Simulation summary

Compound	Space group	System	Functional	Maximum dynamically screened moment of a d shell in the paramagnetic state [μ_B]	Largest instantaneous d-shell magnetic moment [μ_B]
V5Se4	I4/m	silicon substituting for vanadium (12-fold site), 20% Si	PBEsol+DMFT	0.396	1.881